Computed values

rev-vdW-DF2//r2SCAN+rVV10 gives the removal of one surface atom as AuCl(g) on Cl-covered Au(100) at a coverage of 17.8 Cl atoms/nm², starting from the clean surface (1.34 nm² supercell) (remark: not checked against measurements; a lower structure may exist; a rebuilt layer, which a real surface needn't reach; an upper bound) a removal energy of the most easily removed site found, with surface species providing any ligands of 1.98 eV.
r2SCAN molecular dynamics predicts that one impact of a neutral 15 eV Ar atom on bare Cu(111) plus 9.1 Cl/nm² (incident at 0° to the surface normal, trajectory 0.84 Å from Cl (height 1.6 Å above the top) and 0.17 Å from Cu (depth 0.4 Å below the top), 0 K slab) (remark: the total energy wasn't well conserved; the adsorbed layer starts crowded, so much of this may come from its strain's release; one trajectory, not a mean) has a kinetic energy of the remaining atoms at the end of the simulation (543 fs) of 3.26 eV, a net potential energy gained by the end of the 543 fs simulation of 2.71 eV and an energy lost to the surrounding solid (modeled as damping) by the end of the simulation at 543 fs of 8.07 eV.
DD-r2SCAN gives an Ir_Ga center in β-gallia (Ga site with 6 O ligands, mean bond length 2.00 Å, net spin moment 1 μB when the charge is +1 and 0 μB when it is 0) (remark: the host also self-traps holes; such values missed their lab check) a vertical optical emission energy, defect to valence band, charge 0 before capture of 2.12 eV and a vertical optical transition energy for hole ionization at q = +1 of 3.78 eV.
binary-encounter-Bethe (BEB) theory on Hartree-Fock orbitals with an ωB97M-V threshold gives gaseous MgCp(NEt2) (name: (cyclopentadienyl)(diethylamido)magnesium) (remark: not checked against measurements) a total electron impact ionisation cross-section at 8 eV of 0.271 Å², a total electron impact ionisation cross-section at 10 eV of 1.22 Å², a total electron impact ionisation cross-section at 12 eV of 2.50 Å², a total electron impact ionisation cross-section at 15 eV of 4.90 Å², a total electron impact ionisation cross-section at 20 eV of 10.5 Å² and a total electron impact ionisation cross-section at 30 eV of 18.7 Å².
HSE06-D3(BJ)//r2SCAN+rVV10 predicts that the ligand transfer F* + BI3 → I* + BFI2, which hands I to a top Zn atom (originally bonded to 4 F and 1 O) on fluorinated hexagonal wurtzite (P6_3mc) ZnO(10-10) with 11.9 F/nm² (1.34 nm² supercell) (remark: not checked against measurements; the product has a lower form; the surface is metastable, as it has a lower form) has a ΔE_r from isolated reactants to desorbed products of -0.79 eV and a desorption energy of the volatile product of 0.83 eV.
RPBE on rescaled r2SCAN geometries predicts that a free-standing 1.17 nm thick (111) film of hafnium(III) nitride (Fm-3m, #225) (9-atomic-layer slab with two Hf-terminated surfaces) (remark: this method missed its lab check on elements' work functions) has a work function of 4.32 eV.
HSE06//r2SCAN+rVV10 predicts that a single platinum atom supported on bare m-ZrO2(-111) (remark: the same calculation in r2SCAN+rVV10 missed its lab check on barriers; the adatom is metastable, as it's lower once it enters or rearranges the surface; it may sink or react before it hops) has a lowest hopping diffusion barrier of 0.915 eV.
RPBE//rev-vdW-DF2 predicts that the reaction SiH4* → SiH3* + H* on Si-terminated tetragonal MoSi2(112) precovered with 3.6 (Cp) per nm² (supercell area of 1.65 nm²) (remark: the barrier may be too high, as the path starts above the reactants' lowest state; the layer rearranges into a higher form than its reference, and a lower one may exist; the search may have missed a lower arrangement of the layer; the clean surface's cell may differ in width; it binds differently on the clean surface) has a ΔE_a,app (covered − clean), with gas-phase reference states of 0.90 eV.
HSE06+D3(BJ)//r2SCAN+rVV10 predicts that Nb_6 on bare Si(100)-p(2×2) featuring buckled surface dimers, no passivation (lowest-energy structure found, unreacted with the surface) (remark: the same calculation in r2SCAN+rVV10 missed its lab check; an atom lies within the surface; rests on an intact structure that is metastable against reacting with the surface; the flat form isn't level) has an average binding energy per atom of the supported cluster, free-atom reference (positive = bound) of 6.24 eV and an energy required to break up into separate 4- and 2-atom clusters on the surface of 0.89 eV.
r2SCAN gives vacancy-mediated migration of Pt in tantalum(III) nitride (P-6m2, #187) (substitutional on the N site, paired with V_N) a platinum Bader net charge in the minimum-energy state of -1.26 e, a μ(Pt) in the lowest-energy state of 0 Bohr magnetons, a ground-state relaxation volume of 16.6 Å^3, a nearest platinum-tantalum separation in the lowest-energy state of 2.39 angstrom and a nearest platinum-nitrogen separation in the lowest-energy state of 2.69 angstrom.
LAK ΔSCF on r2SCAN geometries predicts that an In atom (neighbours O at 2.13, 2.16, 2.19, 2.25 and 2.27 Å; H at 1.92 Å; nearest metal Zn at 3.20 Å; 1.92 Å from the defect) at an O vacancy holding two H (charge +2; as one H on metal and a hydroxyl; the missing O was bonded to 3 In and 1 Zn; nearest metals In at 2.1 Å, In at 2.1 Å, Zn at 2.5 Å, In at 2.6 Å and Zn at 3.2 Å) in a-InGaZnO (In:Ga:Zn = 2:1:3) (remark: not checked against measurements; a learned potential made the glass; without the cell's charged background, about 0.2 eV higher per unit of positive charge) has a ΔE_B(In 3d) with respect to the pristine-film In average of 0.36 eV.
HSE06 predicts that H interstitial in amorphous In-Sn-O (In:Sn = 9:1) (mean over 11 sites with 2 In in the first shell, E_F at the CBM, with respect to ½H2) (remark: a learned potential made the glass; not checked against measurements) has an energy of formation at charge -1, taking only the hydride form for charge -1 of 1.77 eV.
DD-r2SCAN gives a nearest-neighbor Mg_Hf–S_O pair in monoclinic hafnium dioxide (lowest-energy structure taken separately for each charge) (remark: not checked against measurements) an algebraically smallest eigenvalue of P_ij, the elastic dipole tensor, in the 0 charge state (positive if the crystal expands) of 1.8 eV, an intermediate principal elastic dipole component, charge 0 (sign convention: positive = expansive) of 8.6 eV and an elastic dipole tensor, max. principal value (q = 0, > 0 for expansion) of 20.6 eV.
HISS predicts that a nearest-neighbor P_N–F_i pair in gallium mononitride (net spin moment: 1 μB for charge +2, 0 μB for charge +1, metastable defect configuration for charge +1) (remark: it has rearranged away from the named sites; one charge is never the lowest (negative U); this method missed its lab check) has a transition level ε(+1/+2) measured from the VBM of 2.03 eV and a transition level ε(+1/+2) measured down from the CBM of 2.02 eV.
r2SCAN predicts that a Cd_Al center in ordered In0.25Al0.75As (P-43m, #215) (chemically ordered alloy) has a nearest-neighbour Cd–As distance, charge state 0 of 2.62 angstrom, a Cd displacement from the ideal lattice site, charge state 0 of 0.01 angstrom, a nearest-neighbour Cd–As distance, charge state -1 of 2.62 angstrom and a Cd displacement from the ideal lattice site, charge state -1 of 0.01 angstrom.
ωB97M-V/SMD//B3LYP-D4 gives the aqueous oxidation of the Si-Si bond of SiF3-SiH2CH3 (a cluster model of carbon-doped silicon) by peracetic acid (1 M etchant, +3 explicit H2O, multi-step oxidation) (remark: this method missed its lab check) a free energy of activation ΔG_act (25 °C, max. rise from reactants or any prior minimum) of 56.0 kJ/mol, a log10 of the Eyring rate constant per bond (s⁻¹) at 25 °C and 1 M etchant of 3.0 and a log10 of the bimolecular Eyring rate constant per bond (L mol⁻¹ s⁻¹, 25 °C, dilute limit) of 3.0.
HSE06 gives the Ge_2O≡Ge• dangling bond with added SH, near the HfO2/Ge(001) interface (d = 0.3 Å into Ge, interface 2: lower Ge(001)/HfO2) (remark: one site in one model; the site was built around H, so may be tight; a lower structure may be missing; a nearby site is lower; a lower state of another sort isn't counted; not checked against measurements) a passivation reaction energy (negative if exothermic) exchanging atoms with orthorhombic S8 and H2 molecules (Fermi level at mid-gap of Ge) of 0.19 eV and an energy of the passivation reaction consuming H2S and liberating 1/2 H2, for a Fermi level in the middle of the Ge gap (negative values exothermic) of 0.62 eV.
HSE06-D3(BJ)//r2SCAN+rVV10 gives the etch step (*Ge)GeF3 + H2O(g) → *GeH + GeF3(OH)(g) (H2O breaking the last Ge-Ge back bond; once the site has reacted with 2 F2) on F-terminated Ge(100)-(2×1) (one F per dimer atom) (cell area 1.28 nm²) (remark: r2SCAN+rVV10 missed its lab check on barriers; a barrierless path may exist; a higher saddle may lie on the way; other bonds change too; the saddle covers only a later part of the step) an E_act (adsorbed reactants → TS) of 1.48 eV and a transition state energy E_TS referenced to the free reactants of 0.66 eV.
r2SCAN with a full core hole gives an O atom (neighbours Ga at 1.83 Å (which has 4 O), Ga at 1.87 Å (4 O), Zn at 2.03 Å (4 O)) in a-GaZnO (Ga:Zn = 1:2) (defect-free, melt-quenched sample 6, broadened by 1 eV, energy scale aligned to the experimental peak of ZnO) (remark: not checked against measurements; a learned potential made the glass) an O K-edge absorption cross section at the 1st of 3 peaks of 1.35 Mb, an O K-edge absorption cross section at the 2nd of 3 peaks of 0.62 Mb and an O K-edge XANES peak cross-section (peak 3 of 3) of 0.42 Mb.
PBE0-D3(BJ)//ωB97X-D3(BJ) predicts that the encounter complex in the gas-phase protolytic reaction of Ta(CH3)2Cl3 with HCl yielding Ta(CH3)Cl4 and CH4 (S = 0) (remark: not checked against measurements) has a ΔH(298 K) relative to separated reactants of -13.7 kJ/mol.
r2SCAN+rVV10 predicts that an isolated slab with 6 metal-atom layers built from bulk ferroelectric Pca21 Hf0.5Zr0.5O2 in the (010) orientation (polar axis along c, alternating Hf/Zr layers, 2 extra O per 27 Å² on each face, bound as peroxide) (remark: not checked against measurements) has a surface stress f_xx (x along the 5.06 Å cell edge, tensile > 0) of 2.88 N/m, a transverse surface stress (90° to the 5.06 Å cell axis, tensile > 0) of 4.21 N/m and a shear surface stress along the 5.06 Å cell edge (absolute value) of 0.83 N/m.
DD-PBE0 on r2SCAN geometries predicts that Ge dissolved interstitially in a-Si:H with 10% H (electron chemical potential at midgap) (remark: not checked against measurements; a learned potential made the glass; no lower charge was tried) has a charge state with the lowest formation energy of 0.00 e.
PBE0-D3(BJ) on r2SCAN+rVV10 geometries gives the reaction Si-O + CH3OH → Si-OCH3 + H-O of one molecule with one Si-O bond in La2Si2O7 in non-crystalline form (one typical bond, r = 1.66 Å, θ(Si–O–Si) = 118°, nearest neighbors of attacked Si: 4 O, of leaving O: 2 Si) (remark: not checked against measurements; a learned potential made the glass; other bonds change too; the search is unsure in glasses with a metal) an insertion energy of the intact molecule from the gas phase to a site beside the bond in the empty glass of 1.29 eV.
harmonic transition-state theory on r2SCAN+rVV10//rev-vdW-DF2 gives the formation of Si(CH3)3* and H* from SiH(CH3)3* on the Mo(110) slab with Cp preadsorbed at a surface density of 2.3 nm⁻² (supercell area of 1.75 nm²) (remark: the same calculation in rev-vdW-DF2 missed its lab check on clean surfaces' barriers; an adsorbed state may be short-lived; may be too fast, as any rise to the separated fragments isn't counted) a decadic logarithm of the forward rate coefficient in s⁻¹ at 200 °C of 11.7, a decadic logarithm of the forward rate coefficient in s⁻¹ at 300 °C of 11.7 and a decadic logarithm of the forward rate coefficient in s⁻¹ at 400 °C of 11.7.